DFT results

* bare, unpassivated (001) surface of the monoclinic polymorph of HfO₂, surface Hf atom (bonded to 6 O; 0.9 Å below the adsorbate-free surface's top heavy atom) beside reacted SiH4 (split into SiH3 (on Hf and O) and H (on Hf)), θ = 0.95 nm⁻²: PBEsol ΔSCF on r2SCAN+rVV10 geometries (remark: its lab check passed, but had no case like this; the surface is metastable, as it has a lower form; its calibration, in a metal, may not carry over; other products may be lower; less sure for a transition metal in a compound) Hf 4f7/2 BE (vs. E_vac of the adsorbate-free surface, one-point calibration to experiment) 21.78 eV